Calculated properties

C on O's site next to Ga on Zr's site in monoclinic ZrO2 (P21/c) was studied in DFT-r2SCAN (remark: the host may rearrange around C_O(+4)), where its E_bind (positive if bound) for (C(O)–Ga(Zr))[3+] from C(O)[4+] + Ga(Zr)[1−] equals 2.86 eV.
The Hf–Ga complex (Hf(Si)–Ga(Si)) in α-quartz SiO2 was studied in DFT-HSE06 (remark: Ga_Si–Hf_Si(+1) has rearranged away from the named sites; the host may rearrange around Ga_Si–Hf_Si(+1)), where its E_bind (positive if bound) for (Ga(Si)–Hf(Si))[1+] from Ga(Si)[1+] + Hf(Si)[0] equals 0.39 eV.